Simulation summary

ZrSeTe (No. 156); MS2; density of states N(E) averaged over approximately E_F ± 0.2 eV 0.224 states/eV per atom; Fermi velocity averaged over the Fermi surface 4.200 10⁵ m/s
TaWS4 (No. 12); GGA-PBE (remark: doubtful: it includes the strain energy of another functional's geometry); formation energy -1.0 eV per atom